DFT results

Hg3S2Te (#9) by PBEsol (remark: without LO-TO splitting) -> maximum zone-center phonon frequency (no LO-TO splitting) 267 cm^-1